Computed values

transition-state theory on r²SCAN+rVV10 (no better than guessing on published processes) run on disordered RuO2 layer on Ru(0001), with 3.8 OH per nm² (a model of ruthenium's native oxide) versus amorphous SiO2 with 4.1 OH per nm², initial uptake of tricarbonyl(trimethylenemethane)ruthenium after the inhibitor acetic acid (100 Pa; a layer with a one-molecule gap in each cell wherever it stays), precursor at 10 Pa (remark: this method missed its lab check on sticking probabilities; first steps on ideal surfaces, not a film's selectivity; one patch of a glass that a learned potential made; the reference surface relaxed to a lower form; the slab has a lower form; this approach missed its lab check on selectivity; uptake on oxidised Ru is rough) finished: orders of magnitude in uptake-rate ratio, oxidized Ru over SiO2, at 150 °C = 3.2